DFT results

According to RPBE, a single Co adatom on the Cu_0.75Cr_0.25 top layer of Cu(100) (remark: the same calculation in r2SCAN+rVV10 missed its lab check on metal adatoms; the added element's arrangement is assumed) has an E_ads (vs. isolated atom, negative = bound) of -2.813 eV.

According to PBEsol on rescaled r2SCAN geometries, a free-standing [111] nanowire (d = 0.59 nm) of Mo3Si (Pm-3n) (wire stoichiometry Mo12Si4, 16 atoms in the 1D unit cell, temperature 300 K, axial current flow) (remark: not checked against measurements; functionals differ widely on its moments; gapped, so only thermal carriers conduct and the value is very unsure) has a conductance in the ballistic limit of 0.157 G₀, a conductance per unit cross-section in the ballistic limit of 0.0445 ×10¹⁵ S/m², an area-normalized ballistic conductance relative to bulk of 0.0576 and a CRTA conductivity divided by the bulk value at identical τ of 0.0037.